Simulation summary

Compound  Space group  System  Functional  Remark  Result
Hf2ZrNbN4  P4/mmm  neutral N vacancy (next to 2 Hf, 2 Nb and 2 Zr), 32 atoms/cell  DFT-r2SCAN  -  average outward movement of the atoms coordinating the defect site -0.046 Å; largest displacement magnitude among host-lattice atoms 0.102 Å
(10-10) Mg5Zn surface  R32  6.2 Å thick film  DFT-HSE06  -  work function 3.4 eV
Al2NP  P-4m2  O-for-N substitution, 1 out of 8  DFT-r2SCAN  -  substitutional energy -1.9 eV
ordered Hf0.6Zr0.4Se2  -  vanadium-for-Zr substitution in a sheet, 1 out of 4  DFT-r2SCAN  -  lattice parameter a 3.763 Å; unit-cell parameter b 16.27 Å; vertical height h between the lowest and highest atoms 3.218 Å; doped-site bond distance d_avg, averaged over the 6 nearest neighbours 2.612 Å; relative change in area per atom -2.256 %
Pb5S2SeTe2  Imm2  (010) surface, 6.2 Å film  mTASK  -  valence band maximum below the vacuum level 4.3 eV
Ba3Pd2Zn4  C2/m  Li-for-Zn substitution (next to 1 Pd and 2 Zn), 1 out of 12  DFT-HSE06  -  substitutional energy 0.3 eV
CoAg4Al3  R3m  neutral Al-on-Ag antisite (site 1 of 4), 32-atom cell, from the pure elements  DFT-r2SCAN  doubtful: it includes the strain energy of another functional's geometry  defect formation energy 0.2 eV
Mg8La  I4/mmm  -  SevenNet-0 (machine-learned potential)  doubtful: it relaxed to a cell whose proportions differ from the given one's by over 8%  C44 17.18 GPa; νH 0.345; longitudinal sound speed in the polycrystalline material 4.678 km s⁻¹; vt (polycrystal) 2.273 km s⁻¹; θD from the mean sound velocity 259.6 K
HfPt4S4Se6  C2/m  2D form, number of layers: 1  HSE06+D3(BJ)  -  conduction band minimum below the vacuum level 4.3 eV
Sc5Pd4Au  P4/mmm  -  DFT-PBEsol  -  cell volume per atom 18 Å³/atom
Hf2NiCu3Al2  P3m1  W-for-Hf substitution (14-fold site), 1 out of 8  optB88-vdW  doubtful: it includes the strain energy of another functional's geometry  substitutional energy 2.2 eV
Y8CoCu3S4  Cm  -  MACE-MPA-0 (machine-learned potential)  -  formation energy from the elements -1.1 eV/atom
antifluorite Mg2Ge  Fm-3m  neutral antisite Ge on the Mg sublattice, Ge-rich limit, 24-atom supercell  DFT-PBEsol  -  defect formation energy 0.7 eV
Ba3NiN2O  P4/mmm  As-for-O substitution, 1 out of 4  DFT-r2SCAN  doubtful  substitutional energy 4.5 eV
AuAg15In4  P4/mmm  Ga substituting for In (site 2 of 2), 1 in 8  DFT (LDA)  -  electronic density of states near the Fermi level (within about 0.4 eV) 0.309 states/eV per atom
ordered AgSn0.5Ge0.5Br3  R3  S-for-Br substitution (site 1 of 2), 1 out of 18  PET-OMAD-S (machine-learned potential)  -  substitutional energy 0.8 eV
Nb8As3P5  Amm2  O substituting for P (site 4 of 4), 1 in 10  DFT-HSE06  doubtful: it includes the strain energy of another functional's geometry  substitutional energy 0.2 eV
Al2BAs3  Imm2  -  GW (G0W0 from r2SCAN)  -  calculated band gap 1.5 eV
(110) CoTe2 surface  C2/m  10.0 Å thick film  DFT-PBEsol  -  electronic density of states near the Fermi level (within about 0.2 eV) 0.647 states/eV per atom
CoCu2Al4  R-3m  neutral Co-on-Cu antisite, 28-atom cell  AM05  -  electronic density of states near the Fermi level (within about 0.4 eV) 0.516 states/eV per atom; spin polarization near the Fermi level -13.01 %; total magnetic moment per cell 2.567 μ_B; largest local magnetic moment (spin contribution) 0.655 μ_B
La4AsTe3  Cmmm  Cl-for-Te substitution (site 2 of 2), 1 out of 12  HSE12  -  electronic density of states near the Fermi level (within about 0.4 eV) 0.394 states/eV per atom
Ba4PBiO  I4mm  Sb-for-Bi substitution, 1 out of 5  DFT-HSE06  -  substitutional energy -0.3 eV
ordered Sn0.5Ge1.5C  P3m1  neutral interstitial Ge, 24 atoms per supercell, pure elements as reference  WC  doubtful: it includes the strain energy of another functional's geometry  defect formation energy 3.2 eV
AgIn3As2Se2  P-4m2  neutral Ag vacancy, 32 atoms/cell  DFT (LDA)  -  calculated E_LUMO − E_HOMO 0.000 eV